Calculated properties

crystal, symmetry, case, theory, remark, result, measured
LuLaTa₂O₈, P2, -, MACE-MPA-0 (machine-learned potential), -, wavenumber of the lowest-lying optical phonon at the Brillouin zone centre (negative if imaginary) 16.62 cm-1, -
Al₂AsSb, R3m, -, PET-OMat-S+D3(BJ) (machine-learned potential), -, wavenumber of the lowest-lying optical phonon at the Brillouin zone centre (negative if imaginary) 53.14 cm-1, -
YGaN₂, P3m1, -, MACE-MPA-0 (machine-learned potential), -, wavenumber of the lowest-lying optical phonon at the Brillouin zone centre (negative if imaginary) 122.3 cm-1, -
GaN, Fmm2, at 1.5 GPa, rVV10, doubtful, wavenumber of the lowest-lying optical phonon at the Brillouin zone centre (negative if imaginary) -92.96 cm-1, -
VNbO4, P-4m2, -, SevenNet-l3i5 (machine-learned potential), -, wavenumber of the lowest-lying optical phonon at the Brillouin zone centre (negative if imaginary) -164.4 cm-1, -
GeS, -, isolated sheet, PBE, doubtful: it relaxed to a cell whose proportions differ from the given one's by over 8%, wavenumber of the lowest-lying optical phonon at the Brillouin zone centre (negative if imaginary) 87.58 cm-1, -
Sr₂AuCrO₄, P4/mmm, -, PET-OMat-S (machine-learned potential), not the ground state, wavenumber of the lowest-lying optical phonon at the Brillouin zone centre (negative if imaginary) -30.49 cm-1, -
PbTiO₃, P4mm, "+3.6% biaxial strain in the (100) plane, other dimensions held", LDA, -, wavenumber of the lowest-lying optical phonon at the Brillouin zone centre (negative if imaginary) 32.96 cm-1; mean clamped-ion dielectric constant 7.044; long-wavelength refractive index n_∞ averaged over polarisation directions 2.654, "unstrained PbTiO3 (P4mm): electronic permittivity = 7 (300 K), refractive index = 2.6977 (at 589 nm)"